DFT results

The (11-20) surface plane of RbCaCl3 (rubidium calcium chloride) (R3c) (15.1 Å thick layer) was studied in PBEsol, where its surface energy equals 0.26 J/m2.
Within HISS+SOC, the (100) surface of LaAgOSe (P4/nmm) (10.2 Å film) (remark: doubtful: it includes the strain energy of another functional's geometry) is found to have a surface energy of 0.89 J/m2.
The (010) surface plane of Fe2Pt3 intermetallic (Fdd2) (12.9 Å thick layer) was studied in r2SCAN (remark: doubtful: it includes the strain energy of another functional's geometry), where its surface energy equals 1.90 J/m2.
Within PET-MAD-S 1.6 (machine-learned potential), the (11-20) surface of MgScS2 (R-3m) (10.8 Å film) is found to have a surface energy of 1.11 J/m2.
The (110) surface of Au2AgZn (P4/mmm) (6.3 Å film) was studied in PBEsol, where its surface energy equals 1.07 J/m2.
Within PBEsol, the (100) surface of Mg5LaY2 (I4/mmm) (10.6 Å film) is found to have a surface energy of 0.99 J/m2.
The (11-20) surface plane of CoAl intermetallic (P3m1) (4.0 Å thick layer) was studied in PET-OMat-S (machine-learned potential), where its surface energy equals 1.69 J/m2.
Within TM, the (0001) surface plane of IrCo2Al4 intermetallic (R-3m) (19.4 Å thick layer) (remark: doubtful: it includes the strain energy of another functional's geometry) is found to have a surface energy of 2.11 J/m2.
Within r2SCAN, the (101) surface plane of Zr4Ag intermetallic (I4/m) (10.7 Å thick layer) (remark: doubtful: it includes the strain energy of another functional's geometry) is found to have a surface energy of 1.88 J/m2.
The (100) surface of MnZn2N3 (Cmc21) (4.7 Å film) was studied in r2SCAN+rVV10 (remark: not the ground state; doubtful: it includes the strain energy of another functional's geometry), where its surface energy equals 1.46 J/m2.
The (010) surface of MgHg2Te3 (Cc) (6.9 Å film) was studied in r2SCAN, where its surface energy equals 0.27 J/m2.
Within HSE06, the (010) surface of NaNiO2 (P21/c) (9.0 Å film) (remark: doubtful: it includes the strain energy of another functional's geometry) is found to have a surface energy of 1.19 J/m2.